Computed values

cubic diamond (C), germanium–oxygen complex (GeC–OC), ground-state structure at each charge state q; DD-r2SCAN; relaxation volume of the defect with charge -1, electron chemical potential at the VBM: 14.0 Å³; charge-state -1 relaxation volume, Fermi level pinned to the conduction band edge: 13.1 Å³; (dE_f/dε_∥)_min over orientations, (001) biaxial strain, tension positive, q = -1, E_F = E_VBM: -816 meV/%; maximum dE_f/dε over defect orientations for biaxial tensile strain in the (001) plane, q = -1, E_F at the VBM: -600 meV/%; strain derivative of the defect formation energy for uniaxial stress along [110] (tensile strain positive), charge state -1, E_F at the VBM, minimum over defect orientations: -597 meV/%; maximum strain derivative of the defect formation energy over orientations, uniaxial tension along [110], charge state -1, Fermi level at the VBM: -65 meV/%
β-Si3N4, magnesium–vacancy complex (MgSi–VN), ground-state structure at each charge state q; r2SCAN meta-GGA (remark: not checked against measurements); relaxation volume of the defect with charge -1, electron chemical potential at the VBM: 3.5 Å³; charge-state -1 relaxation volume, Fermi level pinned to the conduction band edge: 1.2 Å³; dΔE_f/dε for (001) in-plane biaxial strain (positive in tension), q = -1, ε_F = 0 at the VBM: -10 meV/%; strain derivative of the defect formation energy for uniaxial stress along [100] (tensile strain positive), charge state -1, E_F at the VBM, minimum over defect orientations: -62 meV/%; maximum strain derivative of the defect formation energy over orientations, uniaxial tension along [100], charge state -1, Fermi level at the VBM: 33 meV/%
C54 TiSi2 (Fddd), interstitial O, in the lowest form on its migration path; RPBE (remark: a rival form or path lies close; not checked against measurements); relaxation volume: 9.4 Å³
cubic Y2O3 (Ia-3), fluorine–vacancy complex (FO–VO), in the lowest-energy configuration along its migration path; DFT (PBEsol) (remark: a rival form or path lies close; not checked against measurements); relaxation volume of the defect with charge +1, electron chemical potential at the VBM: 2.7 Å³; charge-state +1 relaxation volume, Fermi level pinned to the conduction band edge: 6.8 Å³
c-Si, gallium–carbon complex (Ga_{Si}–C_{i}), ground-state structure at each charge state q; r2SCAN meta-GGA; relaxation volume of the defect with charge -1, electron chemical potential at the VBM: 9.8 Å³; charge-state -1 relaxation volume, Fermi level pinned to the conduction band edge: 12.6 Å³; (dE_f/dε_∥)_min over orientations, (001) biaxial strain, tension positive, q = -1, E_F = E_VBM: -166 meV/%; maximum dE_f/dε over defect orientations for biaxial tensile strain in the (001) plane, q = -1, E_F at the VBM: 108 meV/%; strain derivative of the defect formation energy for uniaxial stress along [110] (tensile strain positive), charge state -1, E_F at the VBM, minimum over defect orientations: -114 meV/%; maximum strain derivative of the defect formation energy over orientations, uniaxial tension along [110], charge state -1, Fermi level at the VBM: 111 meV/%
monoclinic Ga2O3, fluorine–nitrogen complex (FO–NO), ground-state structure at each charge state q; HSE06 hybrid DFT (remark: not checked against measurements); relaxation volume in charge state 0: 4.4 Å³; dE_f/dε for biaxial strain in the (001) plane, tension positive, q = 0: -77 meV/%; strain derivative of the defect formation energy under uniaxial tension along [100], charge state 0: -22 meV/%
o-HfO2 (Pca21), nitrogen–hydrogen complex (N_{O}–H_{i}), ground-state structure at each charge state q; DD-r2SCAN (remark: not checked against measurements); relaxation volume in charge state 0: 2.5 Å³; dE_f/dε for biaxial strain in the (001) plane, tension positive, q = 0: -54 meV/%; strain derivative of the defect formation energy under uniaxial tension along [100], charge state 0: -18 meV/%
NiSi2 (Fm-3m), germanium replacing silicon (GeSi); RPBE (remark: not checked against measurements); relaxation volume: 4.0 Å³; formation energy sensitivity to equibiaxial tensile strain in the (001) plane, ∂E_form/∂ε: -20 meV/%; strain coefficient of the formation energy for uniaxial stress along [100], tension positive: -6 meV/%